HSE06 gives monoclinic CoFr4O4 (space group C2/m) a magnitude of the largest Co magnetic moment within atomic spheres of 2.22 Bohr magnetons and a magnitude of the largest O magnetic moment within atomic spheres of 0.14 Bohr magnetons. HSE06 gives trigonal NbTi2O6 (space group P-31m) a magnitude of the largest Ti magnetic moment within atomic spheres of 0.32 Bohr magnetons. HSE06 gives Rb2CuCl4 (space group Cmce) a magnitude of the largest Cu magnetic moment within atomic spheres of 0.66 Bohr magnetons. HSE06 predicts that Rb3CdNi2F9 (space group P-3m1) has a magnitude of the largest Ni magnetic moment within atomic spheres of 1.76 Bohr magnetons.